Formula; Method; Remark; log10 of the upper limit to the high-pressure-limit rate constant (s⁻¹) at 200 °C; log10 of the upper limit to the high-pressure-limit rate constant (s⁻¹) at 300 °C; log10 of the upper limit to the high-pressure-limit rate constant (s⁻¹) at 400 °C
gas-phase reaction WCl5(NH3) → WCl5 + NH3; a collision-limit estimate on ωB97M-V//PBE0-D3(BJ); "not checked against measurements; spin-orbit coupling is treated only roughly"; 4.9; 7.0; 8.5